Calculated properties

r²SCAN, against HSE06's band edges gives substitutional nitrogen on the oxygen site (NO) in Cu2GeO3 (space group Cc, no. 9) a defect's deepest level, from the nearer band edge of 0.24 eV and a defect's acceptor level, above the valence-band top of 1.31 eV.